When Ge(Al) in AlGaInN3 in P3m1, no. 156 (1 in 4) is calculated with MACE-MPA-0 (machine-learned potential), the substitutional energy is 2.6 eV.
We ran SevenNet-l3i5 (machine-learned potential) on Cl(I) in AgBa2O6I in Fm-3m, no. 225 (1 in 4) and found that its substitutional energy is 5.9 eV.
When Sb(W) (site 2 of 2) in MoW2NbSe8 in P3m1, no. 156 (1 in 8) is calculated with r2SCAN+D3(BJ), the substitutional energy is 4.4 eV.
We ran r2SCAN+D3(BJ)-ATM on Ge substituting for N (site 6 of 6) in In2GaAl3N6 in P3m1 (1 in 18) (remark: doubtful: it includes the strain energy of another functional's geometry) and found that its substitutional energy is 5.2 eV.
We ran r2SCAN on Bi(W) in W2NbCN2 in P-6m2, no. 187 (under -2.4% of biaxial strain in the (0001) plane (on the ordered crystal's own axes), 1 in 8) (remark: doubtful: it includes the strain energy of another functional's geometry) and found that its substitutional energy is 8.3 eV.
We ran SCAN on Ge(Ti) in TiO2 in Fd-3m, no. 227 (1 in 8) and found that its substitutional energy is 4.5 eV.
When Ba substituting for K in K2SbNbO6 in Pmm2 (1 in 8) is calculated with r2SCAN (remark: doubtful), the substitutional energy is -2.5 eV.
When Bi(Te) (next to 1 Cd and 3 Hg) in Hg2CdTe3 in P3m1, no. 156 (1 in 12) is calculated with r2SCAN, the substitutional energy is 1.4 eV.